Computed values

When PdTl2Cl6 (space group Fm-3m) is calculated with LDA (remark: doubtful), the mean clamped-ion dielectric constant is 5.007 and the orientationally averaged refractive index in the long-wavelength limit is 2.238. When Sr2TeBr2 (space group P-3m1, no. 164) is calculated with rVV10, the atomic volume is 35.6 Å^3/atom. We ran mBJ on scheelite-type YAsO4 (space group I41/a, no. 88) and found that its conduction-band effective mass is 1.10 m_0. We ran PBEsol on Mg3Cd2O5 (space group C2/m) and found that its frequency of the lowest Γ-point optical mode (negative values denote imaginary frequencies) is 117.2 cm⁻¹, its average lattice thermal conductivity at 300 K is 5.581 W/mK and its lattice thermal conductivity (κ_xx + κ_yy + κ_zz)/3 at 300 K with one isotope per element is 5.644 W/mK. When WVTe4 (space group P-6m2, no. 187) is calculated with optB86b-vdW, the net spin moment is 0.15 μB per atom. When Y3Au2In (space group P4/mmm, no. 123) (+2% biaxial (100) strain at constant perpendicular cell length) is calculated with MS-B86bl, the N(E) within ~0.2 eV of E_F is 0.588 states/eV per atom, the strain energy E_s is 9.520 meV atom⁻¹ and the avg. in-plane stress (+ = tension) is 3.068 GPa. We ran HSE06 on Nb2WMo (space group Cmm2, no. 35) (remark: doubtful: it includes the strain energy of another functional's geometry) and found that its E_form is -0.05 eV/atom. When WRu2Ga (space group P4/mmm, no. 123) is calculated with WC, the E_form is -0.18 eV/atom.